Calculated properties

Crystal & Case & Functional & Remark & ¹⁷O quadrupole coupling constant (C_Q) [MHz] \\
\hline
amorphous InGaZnO4 of low density (5.53 g/cm³) & O atom (bonded to 1 In, 2 Ga and 1 Zn; 2.96 Å from the defect) at interstitial H (charge -1; as a hydroxyl; nearest metals Ga at 2.3 Å, Ga at 2.4 Å, Ga at 3.0 Å, Ga at 3.0 Å and Ga at 3.1 Å) & HSE06 on r2SCAN geometries & such values missed their lab check; a learned potential made the glass; metals trap two of the electrons, and in HSE06 such forms are almost never as stable as charge +1; includes a lasting rearrangement of the glass & 3.24 \\